First-principles data

elemental silicon, Zr interstitial (Zrᵢ), charge 0, spin 1, about C3v symmetry, nucleus: Si with 4 Si at 2.31 to 2.49 Å and 1 Zr at 2.48 Å, 2.48 Å from the atom with the most spin / DFT-HSE06 (remark: the ground state is unsure; not fully relaxed; the isotropic part lacks core polarization) / ²⁹Si isotropic hyperfine coupling constant: 10.8 MHz / ²⁹Si dipolar hyperfine coupling T (A∥ = a_iso + 2T): -0.41 MHz